Q: What does r²SCAN give for the copper palladium oxide CuPdO2 (space group P4_2/mmc, tetragonal)?
A: The largest site-resolved magnetic moment is 0.55 Bohr magnetons, the μ0M is 0.00 T and the energy gain of the FM state over the most stable alternative spin configuration is -76 meV per magnetic atom.

Q: What does r²SCAN give for the (110) face of CaMgGa3 intermetallic (space group I-4m2, tetragonal)?
A: The surface energy σ is 0.94 J/m2.

Task: estimate the r²SCAN result for Cr3Si-type Mo3Sn.
Answer: bulk modulus B0 230 GPa

Q: What does r²SCAN give for La28CoPd11 intermetallic (space group Cm, monoclinic)?
A: The formation energy per atom is -0.49 eV atom⁻¹.

Task: estimate the r²SCAN result for Zr2V3Ni intermetallic (space group P6_3/mmc, hexagonal).
Answer: G 54 GPa and Young's modulus E 142 GPa

Q: What does r2SCAN+rVV10 give for chalcopyrite silver aluminum selenide (space group I-42d, tetragonal)?
A: The conduction-band density of states effective mass is 0.17 m₀, the hole density-of-states effective mass is 1.43 m₀, the minimum energy separation to the next conduction band for states near the CBM is 0.94 eV, the effective electron mass mn* in the direction of lowest mass is 0.16 m₀, the effective electron mass mn* in the direction of largest mass is 0.17 m₀ and the energy separation between the CBM and the opposite-spin conduction band edge is 0.00 eV.

Task: estimate the r²SCAN result for Mg3CdS4 (space group Pmn21).
Answer: calculated bandgap energy 3.39 eV

Task: estimate the r²SCAN result for AgAsO3 (space group R-3, rhombohedral).
Answer: ρ 6.41 g/cm^3, decomposition energy ΔEd (compound minus competing phases) -25 meV per atom and cohesive energy 3.81 eV atom⁻¹